First-principles data

ScBiCa2O6(10-1) in P2_1/c, monoclinic was studied in r²SCAN, where its specific surface energy equals 1.3 J/m^2.
Ti2Ge3(111) in Cmce, orthorhombic was studied in r²SCAN, where its specific surface energy equals 1.3 J/m^2.
Within r²SCAN, the (001) face of Mg2C3 (dimagnesium tricarbide) in Pnnm, orthorhombic is found to have a specific surface energy of 1.1 J/m^2.
Mn2BiSrO6(103) in I4mm, tetragonal was studied in r²SCAN+rVV10, where its specific surface energy equals 1.4 J/m^2.
Within r²SCAN+rVV10, the (11-21) surface of Pd25Ge9 in P-3 is found to have a specific surface energy of 1.8 J/m^2.
In2Cd3S6(02-21) in R3, rhombohedral was studied in r²SCAN+rVV10, where its specific surface energy equals 0.6 J/m^2.
Within r²SCAN, Tl5Pd2Na5(10-11) in R-3m, rhombohedral (remark: perhaps lowered by a distortion) is found to have a specific surface energy of 0.4 J/m^2.
Tl3Tb5(111) in I4/mcm, tetragonal was studied in r²SCAN, where its specific surface energy equals 1.1 J/m^2.
TiCdLi2O4(010) in Pmn2_1, orthorhombic was studied in r²SCAN, where its specific surface energy equals 0.5 J/m^2.
AuRbS(011) in Cmcm, orthorhombic was studied in r²SCAN+rVV10, where its specific surface energy equals 0.4 J/m^2.
CdCa3Te4(331) in P-43m, cubic was studied in r²SCAN+rVV10, where its specific surface energy equals 0.5 J/m^2.
The (011) face of P2S3 (diphosphorus trisulfide) in Pnma, orthorhombic was studied in r²SCAN+rVV10 (remark: perhaps lowered by a distortion), where its specific surface energy equals 0.1 J/m^2.
FeSc6Te2(11-20) in P-62m, hexagonal was studied in r²SCAN, where its specific surface energy equals 0.9 J/m^2.
Within r²SCAN, the (100) surface of Ti6Rh7Al16 in Fm-3m is found to have a specific surface energy of 2.0 J/m^2.
Within r²SCAN, CuScSi(112) in Pnma, orthorhombic is found to have a specific surface energy of 1.7 J/m^2.
η-Pd2Zr4O(110) was studied in r²SCAN, where its specific surface energy equals 1.9 J/m^2.
The (001) face of SnBr2 (stannous bromide) in Pnma, orthorhombic was studied in r²SCAN+rVV10, where its specific surface energy equals 0.2 J/m^2.
AlNi3LiO5(10-1) in C2/m, monoclinic was studied in r²SCAN+U, where its specific surface energy equals 1.2 J/m^2.
Co6Ta2B(211) in Fm-3m, cubic was studied in r²SCAN, where its specific surface energy equals 2.9 J/m^2.
The (100) surface of Ni2TiO4 in Fd-3m was studied in r²SCAN (remark: may be polar), where its specific surface energy equals 2.1 J/m^2.
The (103) surface of chalcopyrite MgSiP2 in I-42d was studied in r²SCAN, where its specific surface energy equals 1.0 J/m^2.
SnNi2Y2(011) in Immm, orthorhombic (spin-unpolarized) was studied in r²SCAN+rVV10, where its specific surface energy equals 1.6 J/m^2.
Within r²SCAN+rVV10, W3Ba2O10(001) in C2/m, monoclinic is found to have a specific surface energy of 0.9 J/m^2.
W7Ti(0001) in R-3m, rhombohedral was studied in r²SCAN+rVV10, where its specific surface energy equals 3.9 J/m^2.
The (100) surface of Ag4TeSe5 in Pm was studied in r²SCAN+rVV10, where its specific surface energy equals 0.5 J/m^2.
Within r²SCAN, the (001) surface of Sr2La2O5 in Cmcm is found to have a specific surface energy of 0.8 J/m^2.
The (011) face of BiTeBr (bismuth telluride bromide) in Pmmn, orthorhombic was studied in r²SCAN+rVV10, where its specific surface energy equals 0.2 J/m^2.
GaZn2Hf(110) in P4/mmm, tetragonal was studied in r²SCAN+rVV10, where its specific surface energy equals 2.0 J/m^2.
AlIn2N3(101) in Cm, monoclinic was studied in r²SCAN, where its specific surface energy equals 1.6 J/m^2.
Within r²SCAN, InCdAgS3(001) in Cm, monoclinic is found to have a specific surface energy of 0.5 J/m^2.
The (103) surface of LiInO2 in I41/amd was studied in r²SCAN+rVV10, where its specific surface energy equals 1.3 J/m^2.
Within r²SCAN, HgAg2GeSe3S(001) in Cm, monoclinic is found to have a specific surface energy of 0.2 J/m^2.